DFT results

fivefold-coordinated site on CrF₃(01-12), reaction Cr(CH3)* + F* + CH4(g) → Cr(CH3)2* + HF(g) at a top Cr atom (originally bonded to 5 F), A = 1.27 nm² per surface cell by HSE06-D3(BJ)//r2SCAN+rVV10 (remark: not checked against measurements; a state may be metastable) -> ligand uptake energy (negative = exothermic) 3.10 eV
α-PbO₂-type TiO₂ with 1 In and 1 V both substituting for Ti per 16 formula units, lowest-energy configuration found, zero stress, space group P1 by r2SCAN+rVV10 (remark: not checked against measurements; the α-PbO2-type cell's phonons weren't tested) -> shortest unit-cell edge 4.552 Å, median cell edge length 4.901 Å, maximum lattice parameter 5.526 Å, volume per formula unit 30.82 Å³, maximum atomic displacement from ideal positions 0.21 Å
a-In–Ga–Zn–O with cation ratio In:Ga:Zn = 10:1:1, In atom (bonded to 5 O; 2.64 Å from the defect) at interstitial H (charge -1; as a hydroxyl; nearest metals In at 2.6 Å, In at 2.6 Å, In at 2.8 Å, In at 2.9 Å and Zn at 2.9 Å) by LAK on r2SCAN geometries (remark: such values missed their lab check, which had only other elements; a learned potential made the glass; metals trap two of the electrons, and in HSE06 such forms are almost never as stable as charge +1; includes a lasting rearrangement of the glass) -> ¹¹⁵In nuclear quadrupole coupling constant (C_Q) 231 MHz
single carbon adatom on a bare RuAl(110) surface by r2SCAN+rVV10 (remark: this method missed its lab check on barriers; the program warned about an electronic state; the slab's magnetism may be an artefact) -> minimum activation energy for surface diffusion by hopping 1.755 eV